Computed values

Pb2Si6C7Ge (R3m), on the lattice of Sn2Si6C7Ge
functional: PBEsol
density of states within about 0.4 eV of the Fermi level: 0.105 states/eV per atom